diffusion of the Co self-interstitial along the Σ9 (221)[1-10] symmetric tilt grain boundary in fluorite CoSi2
functional: r2SCAN meta-GGA
remark: not checked against measurements
segregation energy from the same defect in bulk CoSi2 (negative if bound): -0.01 eV